Q: What does PBEsol+DMFT give for Ti2Cr2CN3 [Cmm2] (+1.5% uniaxial strain along [001])?
A: The max. long-lived d moment (PM state) is 2.520 μ_B and the largest unscreened (instantaneous) d-shell local moment is 2.883 μ_B.